Simulation summary

## ordered Sn$_{0.5}$Si$_{0.5}$O$_{2}$ (space group P2), neutral O vacancy (site 1 of 6), 36-atom simulation cell
PBEsol0 results
theoretical widest band gap in the vicinity of the Fermi level: 4.286 eV
theoretical energy separation between the highest filled and lowest empty states: 4.286 eV

## ZrSn$_{3}$S$_{3}$Se$_{5}$ (space group Pm), neutral S vacancy (next to 1 Sn and 2 Zr), 24-atom simulation cell
PBE+D3(BJ) results
theoretical widest band gap in the vicinity of the Fermi level: 0.237 eV
theoretical energy separation between the highest filled and lowest empty states: 0.237 eV